[AM05] Rb3NbO4 (space group Imm2): electron band mass = 0.58 m_e
[vdW-DF-cx] ZnGeAs2 (zinc germanium arsenide) (space group R3m): electronic density of states near the Fermi level (within about 0.2 eV) = 0.153 states/eV per atom, average Fermi velocity = 4.430 10⁵ m/s
[DFT-r2SCAN] SrMg2Zr3N6 (space group C2/m) (remark: doubtful): electron band mass = 0.36 m_e
[DFT-r2SCAN] ordered TiPtAgIn0.5Al0.5 (space group P-4m2): volumetric mass density = 10.70 g cm⁻³, mean distance to the closest neighbouring atom = 2.726 Å, lattice parameter a = 4.418 Å, c-axis lattice parameter = 6.710 Å, mean distance between the silver site and the 13 closest atoms = 2.909 Å